monoclinic Mn6Fe3Co2Ni (Cm), (001)-plane biaxial strain: +1.5% by PET-OMAD-S (machine-learned potential) => strain energy 6.678 meV/atom, half-trace of the in-plane stress tensor (compression negative) 6.914 GPa
tetragonal CS2 (P4_2/mnm), (001)-plane biaxial strain: +1.5% by r2SCAN+D3(BJ) => strain energy 0.164 meV/atom, half-trace of the in-plane stress tensor (compression negative) 0.066 GPa
cinnabar (HgS) (P3221), +1.5% biaxial strain in the (11-20) plane by rev-vdW-DF2 => strain energy 1.491 meV/atom, half-trace of the in-plane stress tensor (compression negative) 0.633 GPa
Ge4STe3 (R3m), +1% biaxial strain in the (0001) plane, other dimensions held by r2SCAN => strain energy 1.446 meV/atom, half-trace of the in-plane stress tensor (compression negative) 0.985 GPa
hexagonal Ba2TlPCl2 (P-6m2), (0001)-plane biaxial strain: +4.5% by MACE-MPA-0 (machine-learned potential) => strain energy 20.15 meV/atom, half-trace of the in-plane stress tensor (compression negative) 1.762 GPa
orthorhombic BaTiO3 (Amm2), strained +1.8% in shear between [001] and [010] by PBEsol+D3(BJ)-ATM => strain energy 0.440 meV/atom, τ 0.702 GPa
orthorhombic Lu4CO3 (Cmmm), (001)-plane biaxial strain: -3% by r2SCAN (remark: doubtful) => strain energy 29.61 meV/atom
hexagonal Zr2SiC (P6_3/mmc), (0001)-plane biaxial strain: -0.5% by MACE-MPA-0 (machine-learned potential) => strain energy 0.735 meV/atom, half-trace of the in-plane stress tensor (compression negative) -1.461 GPa
A15 V3Co, uniaxially strained by -3% along [001] by PET-OMAD-S (machine-learned potential) => strain energy 10.75 meV/atom, tension-positive uniaxial stress -9.719 GPa
monoclinic Ta2Mo4C3 (C2/m), (001)-plane biaxial strain: -1.6% by MACE-MPA-0 (machine-learned potential) => strain energy 7.963 meV/atom, half-trace of the in-plane stress tensor (compression negative) -6.361 GPa
B2NSb, isolated sheet, biaxial in-plane strain ε = +1.5% by PBEsol => strain energy 4.600 meV/atom, average in-plane stress σ2D (+ tensile, − compressive) 1.495 N/m
W5Mo7 (P2/m), -1% biaxial strain in the (001) plane by PET-OMat-S (machine-learned potential) => strain energy 4.574 meV/atom, half-trace of the in-plane stress tensor (compression negative) -4.636 GPa
monoclinic Ag5Cu3 (P2/m), +1.6% equibiaxial strain in (001), other strain components zero by PET-OMAD-S (machine-learned potential) => strain energy 6.325 meV/atom, half-trace of the in-plane stress tensor (compression negative) 4.117 GPa
trigonal ordered CdSe0.5Te0.5 (P3m1), (11-20)-plane biaxial strain: +1% by bond-order (force field) => strain energy 1.245 meV/atom, half-trace of the in-plane stress tensor (compression negative) 0.690 GPa
Ta5VCo10 (Immm), +3% biaxial strain in the (001) plane, other dimensions held by PBEsol (remark: doubtful) => strain energy 36.33 meV/atom
ScTi2Cr3 (P4/mmm), +2.4% biaxial strain in the (001) plane by SevenNet-l3i5 (machine-learned potential) => strain energy 9.178 meV/atom, half-trace of the in-plane stress tensor (compression negative) 3.946 GPa